{"compound": "MoPd6Zn", "space_group": "P4/mmm", "method": "PBEsol", "average DOS within approximately ±0.4 eV of the Fermi level [states/eV per atom]": 0.642}
{"compound": "monoclinic ordered Zr0.5Ti0.5Se2", "space_group": "P2/m", "system": "Ta-on-Zr substitution, 1 in 4", "method": "r²SCAN+D3(BJ)", "average DOS within approximately ±0.4 eV of the Fermi level [states/eV per atom]": 0.354}
{"compound": "tetragonal Mg6RhAg", "space_group": "I4/mmm", "system": "neutral Rh-on-Mg antisite defect (13-fold site), 72-atom cell", "method": "TM", "average DOS within approximately ±0.4 eV of the Fermi level [states/eV per atom]": 0.380}
{"compound": "rhombohedral Cu2Cr3SbSe8", "space_group": "R-3m", "system": "neutral H interstitial, 28-atom cell", "method": "r2SCAN", "average DOS within approximately ±0.4 eV of the Fermi level [states/eV per atom]": 0.175, "spin polarisation in the vicinity of the Fermi level [%]": 5.73, "M_tot per cell [μB]": 16.62, "largest atomic spin magnetic moment [μB]": 3.024}
{"compound": "tetragonal Ni5GaAs", "space_group": "P4/mmm", "system": "Co-on-As substitution, 1 in 4", "method": "LDA", "average DOS within approximately ±0.4 eV of the Fermi level [states/eV per atom]": 0.921, "spin polarisation in the vicinity of the Fermi level [%]": -23.15, "M_tot per cell [μB]": 3.919, "largest atomic spin magnetic moment [μB]": 1.875}
{"compound": "rhombohedral AuCu5Sn6", "space_group": "R-3", "method": "optB88-vdW", "average DOS within approximately ±0.4 eV of the Fermi level [states/eV per atom]": 0.333}
{"compound": "tetragonal TaPd", "space_group": "P4/nmm", "method": "MS-PBEl", "average DOS within approximately ±0.4 eV of the Fermi level [states/eV per atom]": 0.562}
{"compound": "phi-AgIn2", "space_group": "I4/mcm", "system": "Zr substituting for In, 1 in 16", "method": "PBEsol", "average DOS within approximately ±0.4 eV of the Fermi level [states/eV per atom]": 0.431}
{"compound": "monoclinic TiAg4", "space_group": "C2/m", "system": "Sc-on-Ti substitution, 1 in 6", "method": "r²SCAN+SOC", "average DOS within approximately ±0.4 eV of the Fermi level [states/eV per atom]": 0.564}
{"compound": "trigonal Co4Ag5Cu3", "space_group": "P3m1", "system": "Fe-on-Co substitution (next to 9 Co and 3 Cu), 25% Fe", "method": "PBEsol", "average DOS within approximately ±0.4 eV of the Fermi level [states/eV per atom]": 0.714, "spin polarisation in the vicinity of the Fermi level [%]": -53.76, "M_tot per cell [μB]": 7.629, "largest atomic spin magnetic moment [μB]": 2.593}
{"compound": "cubic CrFe4Ir", "space_group": "F-43m", "system": "Co-on-Ir substitution, 1 in 4", "method": "SCAN+rVV10", "average DOS within approximately ±0.4 eV of the Fermi level [states/eV per atom]": 0.775, "spin polarisation in the vicinity of the Fermi level [%]": 15.82, "M_tot per cell [μB]": 60.33, "largest atomic spin magnetic moment [μB]": 3.035}
{"compound": "Hg2CuTi-type Mn2CoGe", "method": "PBEsol", "remark": "doubtful: the average over energy may be far from the value at the Fermi level itself, and can even change the other way", "average DOS within approximately ±0.4 eV of the Fermi level [states/eV per atom]": 0.778, "spin polarisation in the vicinity of the Fermi level [%]": 65.17}
{"compound": "tetragonal La2Cu3MnGe4", "space_group": "P-4m2", "system": "neutral vacancy on the La sublattice, 30-atom cell", "method": "WC", "average DOS within approximately ±0.4 eV of the Fermi level [states/eV per atom]": 0.433, "spin polarisation in the vicinity of the Fermi level [%]": 8.37, "M_tot per cell [μB]": 10.57, "largest atomic spin magnetic moment [μB]": 3.709}
{"compound": "Pd4GaAl3", "space_group": "R3", "system": "neutral Pd vacancy (13-fold site), 32-atom cell", "method": "r²SCAN-L", "average DOS within approximately ±0.4 eV of the Fermi level [states/eV per atom]": 0.295}
{"compound": "orthorhombic Ca5Sn3H", "space_group": "Fmmm", "system": "Sr-on-Ca substitution (4-fold site), 1 in 20", "method": "PBEsol", "average DOS within approximately ±0.4 eV of the Fermi level [states/eV per atom]": 0.468}
{"compound": "rhombohedral Pt3AuSb8", "space_group": "R-3", "system": "Si-on-Sb substitution (next to 1 Au, 2 Pt and 1 Sb), 1 in 16", "method": "PBEsol", "average DOS within approximately ±0.4 eV of the Fermi level [states/eV per atom]": 0.258}
{"compound": "monoclinic In5Sn2Bi4", "space_group": "P2/m", "system": "neutral vacancy on the In sublattice (site 3 of 3), 33-atom cell", "method": "r²SCAN-L", "average DOS within approximately ±0.4 eV of the Fermi level [states/eV per atom]": 0.494}
{"compound": "tetragonal LaCu2Sb2Se2O4", "space_group": "I4/mmm", "method": "SOGGA", "average DOS within approximately ±0.4 eV of the Fermi level [states/eV per atom]": 0.273}
{"compound": "orthorhombic Ba5Zn4Cd2", "space_group": "Amm2", "method": "HSE06", "average DOS within approximately ±0.4 eV of the Fermi level [states/eV per atom]": 0.725}
{"compound": "rhombohedral ordered Si0.5Ge0.25Sn0.25", "space_group": "R-3m", "system": "P-on-Si substitution (next to 1 Si and 3 Sn), 1 in 16", "method": "LAK", "average DOS within approximately ±0.4 eV of the Fermi level [states/eV per atom]": 0.185}
{"compound": "Sc2MnRh5B2", "space_group": "P4/mbm", "method": "PBEsol", "remark": "not the ground state", "average DOS within approximately ±0.4 eV of the Fermi level [states/eV per atom]": 0.447, "spin polarisation in the vicinity of the Fermi level [%]": 35.79, "largest atomic spin magnetic moment [μB]": 3.555}
{"compound": "orthorhombic Sr5Pt2Sn", "space_group": "Fmmm", "method": "BEEF-vdW", "average DOS within approximately ±0.4 eV of the Fermi level [states/eV per atom]": 0.565}
{"compound": "rhombohedral CuGeAsTe", "space_group": "R3m", "system": "neutral As self-interstitial, 28-atom cell", "method": "r²SCAN-L", "average DOS within approximately ±0.4 eV of the Fermi level [states/eV per atom]": 0.381}
{"compound": "rhombohedral Sc2CS", "space_group": "R-3m", "method": "r²SCAN+rVV10", "average DOS within approximately ±0.4 eV of the Fermi level [states/eV per atom]": 0.048}